Compound; Symmetry; Case; Theory; E_vac − E_F [eV]
(110) Ta4Rh5In surface; #123; 6.1 Å thick; DFT-r2SCAN; 4.50